With PBEsol, we obtain for Hg2 Mg2 S1 Se3 (Pm) an isotropic aggregate VS of 1.628 km s⁻¹ and a Debye temperature ΘD from the average sound velocity of 182.9 K.